* InBNP (space group P-6m2), P = 1 GPa: DFT-LDA theoretical minimum direct band gap 0.785 eV
* K₂Hf₂O₅ (space group Pnna), under biaxial strain of -2.25% in the (001) plane: GGA-PBEsol theoretical minimum direct band gap 4.470 eV
* LaYAl₂O₆ (space group Imm2), -4.5% axial strain in the [001] direction: HSE06@PBE theoretical minimum direct band gap 6.211 eV
* HfSSe (space group P3m1): HSE06@PBE theoretical minimum direct band gap 2.532 eV
* Be2PI (space group P3m1): HSE theoretical minimum direct band gap 3.756 eV
* InGaP₂ (space group P3m1), -3% strain along [1-100], no Poisson relaxation: HSE06@PBE theoretical minimum direct band gap 1.322 eV; vs experimental value: unstrained Ga0.5In0.5P (alloy, F-43m): band gap = 1.9 eV (298 K, direct, random alloy (disordered Ga/In))
* WMoSTe₃ (space group P3m1), under biaxial strain of -2% in the (0001) plane: mBJ theoretical minimum direct band gap 0.485 eV
* MgSnO₂ (space group P4mm), P = 4 GPa: r2SCAN+D3(BJ) theoretical minimum direct band gap 1.974 eV